low-density amorphous structure of InGaZnO4 at 5.53 grams per cubic centimetre, Zn atom (bonded to 4 O; to 5 O without the defect; 2.13 Å from the defect) at an O vacancy (charge +2; the missing O was bonded to 1 In, 1 Ga and 1 Zn; nearest metals Ga at 2.0 Å, Zn at 2.1 Å, In at 2.3 Å, Ga at 2.6 Å and Ga at 3.3 Å) by r²SCAN (remark: such values missed their lab check; a learned potential made the glass; includes a lasting rearrangement of the glass) -> quadrupole coupling C_Q of ⁶⁷Zn 18.1 MHz, field-gradient asymmetry η 0.36